PBEsol run on orthorhombic GaO (space group #71), at p = 4 GPa (remark: without LO-TO splitting) finished: ω_max(Γ) = 585 1/cm